Formula  Space group  Case  Theory  Remark  Result  experimental value
AgBS2  No. 4  -  GGA-PBEsol  -  θ_D from the mean sound velocity 279.0 K  -
ZnTi2N MAX phase  -  molybdenum incorporated on the titanium sublattice (MoTi), 1 in 16  r²SCAN  -  substitution energy E_sub 1.71 eV  -
Pt3RuZr2Si4  No. 115  neutral missing platinum atom (VPt) (5-fold site), 30-atom cell, from the pure elements  AM05  doubtful: it includes the strain energy of another functional's geometry  ΔE_f 3.38 eV  -
AgKF3(001) slab  No. 62  12.0 Å film  r²SCAN  -  nearest-neighbor distance averaged over all atoms 2.191 Å; film thickness measured between the outermost atomic centers 11.05 Å; closest atom–atom distance 2.019 Å  -
AlSb  -  bromine incorporated on the antimony sublattice (BrSb), 1 in 16  mBEEF  doubtful: it includes the strain energy of another functional's geometry  substitution energy E_sub 2.33 eV  -
VNb2TaS10  No. 6  -  r2SCAN+D3(BJ)  -  hole eff. mass (directional harmonic avg.) 1.601 m₀  -
Zn2Rh2Ba(100) slab  No. 139  11.2 Å film  HISS  doubtful: it includes the strain energy of another functional's geometry  surface formation energy 1.09 J m-2  -
Ga2Al2P3As  P3m1  neutral Al vacancy (next to 4 P), 32-atom cell  r²SCAN  -  average nearest-neighbor outward relaxation at the defect site 0.029 Å; largest displacement of a host atom 0.048 Å  -
Al5Ni4Ru(100) slab  No. 12  11.8 Å film  HSE06  doubtful: it includes the strain energy of another functional's geometry  surface formation energy 1.98 J m-2  -
AlRuNbMg(110) slab  No. 216  17.7 Å film  r2SCAN+rVV10  -  theoretical E_gap 0.00 eV  -
MoLa4SeS2Te8  No. 8  -  optB88-vdW  -  net magnetic moment μ 0.07 Bohr magnetons per atom  -
Rh5Ta4  No. 139  -  r²SCAN  -  theoretical E_gap 0.00 eV  -
Mo2TiWS8  No. 156  -  MGGAC  -  density of states within about 0.4 eV of the Fermi energy 0.139 states/eV per atom  -
Ni3Sn  I4/mmm  Al substituting for Sn, 1 in 8  HSE06  -  substitution energy E_sub -0.72 eV  -
La2NBi(100) slab  No. 129  9.5 Å film  BEEF-vdW  -  theoretical E_gap 0.50 eV  -
AlGa2BAs4(11-20) slab  No. 160  3.9 Å film  GGA-PBEsol  -  theoretical E_gap 1.55 eV  -
InAu2Pd  No. 123  neutral missing indium atom (VIn), 32-atom cell  r²SCAN  -  density of states within about 0.4 eV of the Fermi energy 0.347 states/eV per atom  -
CuRh5(110) slab  No. 12  6.8 Å film  HSE06  -  density of states within about 0.2 eV of the Fermi energy 0.852 states/eV per atom  -
WV3Zr2  No. 166  -  HSE06  -  enthalpy of formation 0.01 eV/atom  -
ZnNi8Co2(100) slab  No. 12  6.1 Å film  GGA-PBEsol  -  density of states within about 0.2 eV of the Fermi energy 1.395 states/eV per atom; spin polarisation in the vicinity of the Fermi level -73.81 %; maximum local spin moment 2.003 μB  -
Ni11YSi  No. 12  neutral nitrogen interstitial defect (N_i), 26-atom cell, from the pure elements  r²SCAN  doubtful  ΔE_f -0.11 eV  -
NiMoAlB2  C2/m  -  SOGGA  -  density of states within about 0.4 eV of the Fermi energy 0.379 states/eV per atom  -
2H-TaS2  No. 194  -  r2SCAN+D3(BJ)  -  unit-cell parameter a 3.321 Å; lattice parameter c 12.29 Å; density 6.934 g/cm³; nearest-neighbor distance averaged over all atoms 2.467 Å; avg. interlayer spacing 6.142 Å  a = 3.315 Å (2H), density = 6.93 g/cm³ (2s, x-ray)
SnRh3  No. 221  -  HSE06  -  theoretical E_gap 0.00 eV  -
Hg2MgSSe2(010) slab  No. 36  10.9 Å film  r²SCAN  -  ionization potential (IP) 5.92 eV  -
Ni2CeGe2(100) slab  No. 139  4.1 Å film  PET-OMat-S (machine-learned potential)  -  surface formation energy 1.10 J m-2  -
Pd2HfSi2(100) slab  No. 139  3.9 Å film  vdW-DF3-opt1  doubtful: it includes the strain energy of another functional's geometry  surface formation energy 1.79 J m-2  -
B6P5N  P-62m  -  rev-vdW-DF2  doubtful  conduction-band effective mass 0.20 m₀  -
NiCo3  No. 187  iron incorporated on the cobalt sublattice (FeCo) (next to 9 Co and 3 Ni), 3.7% Fe  GGA-PBEsol  -  density of states within about 0.4 eV of the Fermi energy 1.010 states/eV per atom; spin polarisation in the vicinity of the Fermi level -59.26 %; total magnetic moment per cell 50.63 μB; maximum local spin moment 2.517 μB  -
Pd3S  Cmcm  (100) surface, 11.0 Å film  r²SCAN  -  nearest-neighbor distance averaged over all atoms 2.294 Å; film thickness measured between the outermost atomic centers 9.931 Å; closest atom–atom distance 2.239 Å  -
LuKO2(11-20) slab  No. 166  8.4 Å film  MACE-MPA-0 (machine-learned potential)  -  surface formation energy 1.06 J m-2  -
Te(110) slab  No. 221  8.9 Å film  HSE06  -  electron work function 4.98 eV  Te (P3121): work function = 4.73 eV (approximate, photoelectric threshold)